1. the transition state of the gas-phase protolysis SiF4 + (CH3)3CNH2 → SiF3NHC(CH3)3 + HF, singlet path: ωB97X-D3(BJ) forming H–F bond length 1.15 Å, Mayer bond order (MBO) of the H–F bond being formed 0.50